DFT results

Task: estimate the HSE06 at r2SCAN's lattice result for the H-H pair (H_i–H_i) in polar orthorhombic HfO2 (space group No. 29) (defect charge 0, C1 point symmetry).
Answer: H-H bond distance at the defect site 0.744 angstrom

Task: estimate the HSE06 at r2SCAN's lattice result for interstitial H next to interstitial H in zinc-blende SiGe (space group F-43m) (an ordered alloy, charge 0, C2v symmetry).
Answer: H–H bond length at the defect (64-site supercell, single k-point) 0.766 angstrom

Q: What does RPBE at r2SCAN's lattice give for the H-H pair (H_i–H_i) in GaN (C3v-symmetric defect, net charge 0)?
A: The H-H bond distance at the defect site is 0.736 angstrom.

Q: What does DFT-PBEsol give for interstitial H next to interstitial H in 2H-WSe2 (space group P63/mmc) (2H polytype, at the measured lattice, charge 0, Ci but nearly C2h symmetry)?
A: The H-H bond distance at the defect site is 0.778 angstrom.

Task: estimate the HSE06 at r2SCAN's lattice result for the H-H pair (H_i–H_i) in 4H-SiC (4H polytype, charge state 0, C_3v symmetry).
Answer: H-H bond distance at the defect site 0.750 angstrom

Task: estimate the HSE06 at r2SCAN's lattice result for the H-H pair (H_i–H_i) in beta-Si3N4 (defect charge 0, point group C3h).
Answer: H-H bond distance at the defect site 0.737 angstrom

Task: estimate the RPBE at r2SCAN's lattice result for the H-H pair (H_i–H_i) in AlN (C3v-symmetric defect, net charge 0).
Answer: H-H bond distance at the defect site 0.746 angstrom

Q: What does RPBE at r2SCAN's lattice give for the H-H pair (H_i–H_i) in MgO (C3v-symmetric defect, net charge 0) (remark: the structure may be metastable in r2SCAN; the structure changed as it relaxed)?
A: The H–H bond length at the defect (78-site supercell, single k-point) is 0.789 angstrom.

Task: estimate the RPBE at r2SCAN's lattice result for the H-H pair (H_i–H_i) in monoclinic ZrO2 (defect charge 0, C1 point symmetry).
Answer: H-H bond distance at the defect site 0.749 angstrom

Task: estimate the RPBE at r2SCAN's lattice result for the H-H pair (H_i–H_i) in Si (charge 0, nearly D2d symmetry).
Answer: H–H bond length at the defect (64-site supercell, single k-point) 0.776 angstrom